In the lab, MnGe (P213) shows a saturation moment per atom of 0.95 μB (B20, in a saturating field, 5 K, approximate; field-induced technical saturation above about 13 T, helimagnet, magnetization curves). At the PBEsol level, B20 MnGe shows a magnetic moment per atom of 0.9 μ_B/atom.
At the PBEsol level, cubic rubidium chromium hydride Rb3CrH6 (110) [Fm-3m] (thickness t = 6.2 Å) shows a magnetic moment per atom of 0.3 μ_B/atom.
At the PBEsol level, tetragonal Ir-Rh-Co-Al compound Ir3RhCo4Al8 [P4/mmm] shows a magnetic moment per atom of 0.0 μ_B/atom.
At the r²SCAN+rVV10 level, tetragonal Rh-Ni-Cu compound RhNi4Cu4 [I4/mmm] shows a magnetic moment per atom of 0.3 μ_B/atom.
At the HSE06 level, tetragonal YMn2GeSi [I4mm] shows a magnetic moment per atom of 1.4 μ_B/atom.
According to HSE06, trigonal manganese hafnium antimonide MnHfSb2 [P-3m1] has a magnetic moment per atom of 1.1 μ_B/atom.
At the HSE06 level, CrIr2Rh [I4/mmm] shows a magnetic moment per atom of 0.6 μ_B/atom.
At the PBEsol level, a (100) film of Ru-Ir-Co compound Ru4Ir4Co (roughly 8 angstroms thick, using the ordered phase's crystallographic axes, outermost iridium atoms replaced by platinum) shows a magnetic moment per atom of 0.1 μ_B/atom.
At the rMS-RPBEl level, cubic vanadium chromium iron silicide VCrFeSi (110) [F-43m] (thickness t = 8.0 Å) (remark: doubtful) shows a magnetic moment per atom of 0.5 μ_B/atom.
Experiment gives PuAs (Fm-3m) a saturation moment per atom of 0.175 μB. At the BEEF-vdW level, NaCl-type PuAs shows a magnetic moment per atom of 2.5 μ_B/atom.
According to r²SCAN+rVV10, rhombohedral Pd-Ni compound Pd5Ni [R32] has a magnetic moment per atom of 0.4 μ_B/atom.
At the PBEsol+SOC level, tetragonal Fe-Pt compound FePt4 (100) [I4/m] (thickness t = 6.1 Å) shows a magnetic moment per atom of 0.8 μ_B/atom.
At the HSE12s level, a (001) film of Ti-Co compound Ti2Co (~10 Å thick ({100} of the parent cubic lattice), outermost Ti replaced by V) shows a magnetic moment per atom of 0.8 μ_B/atom.
According to LDA, a (100) film of Cr-Co compound CrCo5 (~7 Å thick ({110} of the parent cubic lattice), outermost Co replaced by Fe) (remark: doubtful) has a magnetic moment per atom of 1.1 μ_B/atom.
According to HSE06, a (110) film of Ir2Co (about 9 Å thick ({100} on the underlying cubic axes), with Fe for the outermost Co) has a magnetic moment per atom of 0.7 μ_B/atom.
At the r2SCAN level, the (100) surface of SrFe2NAs [Cmcm] (7.7 Å film) shows a magnetic moment per atom of 1.0 μ_B/atom.